According to DFT-r2SCAN, Bi₂P₄O₁₃ (No. 15) has a shear modulus G of 36 GPa and an elastic modulus of 87 GPa.

According to r²SCAN+U, Ca₂CrWO₆ (No. 2) has a shear modulus G of 78 GPa and an elastic modulus of 205 GPa.

According to DFT-r2SCAN, Mn₁₃Fe₂ (No. 12) has a shear modulus G of 50 GPa and an elastic modulus of 126 GPa.

According to DFT-r2SCAN, ordered Ba₀.₂₅Sr₀.₇₅O (No. 221) has a shear modulus G of 52 GPa and an elastic modulus of 130 GPa.

According to DFT-r2SCAN, MgInAlO₄ (No. 63) has a shear modulus G of 68 GPa and an elastic modulus of 180 GPa.

According to DFT-r2SCAN, Ba₆Ga₂O (No. 14) has a shear modulus G of 10 GPa and an elastic modulus of 26 GPa.

According to DFT-r2SCAN, La₄ScN₄ (No. 87) has a shear modulus G of 52 GPa and an elastic modulus of 129 GPa.

At the r²SCAN+D4 level, Tm₃N₂ (No. 166) shows a shear modulus G of 56 GPa and an elastic modulus of 144 GPa.

According to r²SCAN+D4, GeSb₂Se₄ (No. 160) has a shear modulus G of 21 GPa and an elastic modulus of 53 GPa.

According to DFT-r2SCAN, Ba2Sr5Ca5 (C2/m) has a shear modulus G of 6 GPa and an elastic modulus of 15 GPa.

At the r²SCAN+rVV10 level, GeTeS (P21/c) shows a shear modulus G of 11 GPa and an elastic modulus of 28 GPa.

According to DFT-r2SCAN, ZnNi₂WO₆ (No. 146) has a shear modulus G of 52 GPa and an elastic modulus of 138 GPa.